DFT results

Calculations on Sc2SnSe (space group R-3m) with SCAN+rVV10 (remark: doubtful: it includes the strain energy of another functional's geometry) yield an E_f of -1.21 eV/atom. Calculations on GaIn5S8 (space group No. 82) (-2% [110] uniaxial strain) with LDA yield a calculated bandgap energy of 0.00 eV. Calculations on AlYLaMg (space group No. 216) with r²SCAN-L yield a near-Fermi-level density of states (DOS, window half-width ≈ 0.2 eV) of 0.634 states/eV per atom and an average band velocity magnitude at E_F of 3.011 10⁵ m/s. With SOGGA, we obtain for Ag4HClBr2 (space group No. 10) an E_f of -0.23 eV/atom. Calculations on HgMg3O4 (space group No. 156) with GGA-PBEsol yield an elastic modulus C11 of 147.4 GPa, an elastic modulus C12 of 88.01 GPa, an elastic modulus C13 of 78.52 GPa, an elastic modulus C33 of 208.7 GPa and a Voigt–Reuss–Hill shear modulus of 28.22 GPa. With PBEsol+SOC, we obtain for YCo3B2 (space group P6/mmm) a near-Fermi-level density of states (DOS, window half-width ≈ 0.2 eV) of 0.561 states/eV per atom. Calculations on Ga2ZnSe3S (space group No. 8) with HSE yield a Se–neighbour distance averaged over the 3 closest atoms of 2.440 Å and a S–neighbour distance averaged over the 3 closest atoms of 2.327 Å. With MS-PBEl, we obtain for Au4In7Sn (space group P-43m) (remark: doubtful) a near-Fermi-level density of states (DOS, window half-width ≈ 0.4 eV) of 0.313 states/eV per atom. With vdW-DF-cx, we obtain for HfTiCu (space group P4/nmm) (remark: doubtful: it includes the strain energy of another functional's geometry) an E_f of -0.13 eV/atom. Calculations on Nb7TaHf (space group No. 8) with r²SCAN yield a Ta–neighbour distance averaged over the 8 closest atoms of 2.884 Å and a Hf–neighbour distance averaged over the 8 closest atoms of 2.935 Å. With MACE-MPA-0 (machine-learned potential), we obtain for SnGeO4 (space group Pmmm) (+4.5% uniaxial strain along [100]) a strain energy E_s of 18.55 meV per atom and a uniaxial stress (+ tensile, − compressive) of 11.54 GPa. In experiments on unstrained ZnS (2H, P63mc), the band gap is 3.91 eV (2 K, gap at Gamma). With GGA-PBEsol, we obtain for wurtzite zinc sulphide ([0001]–[1-100] shear strain: +2.25%) a calculated lowest direct band-gap energy E_dir of 2.132 eV.